DFT results

| Formula | Case | Theory | Remark | Result |
|---|---|---|---|---|
| amorphous Al2O3 with a surface fluorine density of 7.2 nm⁻² | surface F atom (bonded to Al; accepting an H bond from Cl; 0.4 Å above the adsorbate-free surface's top heavy atom) beside intact adsorbed HCl, coverage = 0.90/nm2 | r2SCAN on r2SCAN+rVV10 geometries | one small patch, and a learned potential made the glass; the surface is metastable, as it has a lower form; a bond of the surface opens | ground-state partial charge on F from Bader analysis -0.82 e; QTAIM charge of F in the presence of the core hole, including the hole's charge -0.01 e |
| bare monoclinic HfO2(-111) | F atom (in F3Si; bonded to Si; one of 2 alike) of reacted SiF4 (split into F3Si (on Hf and O) and F (on Hf)), coverage 0.76 per nm² | r2SCAN on r2SCAN+rVV10 geometries | other products may be lower | ground-state partial charge on F from Bader analysis -0.82 e; QTAIM charge of F in the presence of the core hole, including the hole's charge 0.01 e; Bader electrons gained by the adsorbate upon core-hole creation (overestimates the charge transfer) 0.17; max–min spread in initial-state F 1s chemical shifts among like atoms 0.13 eV |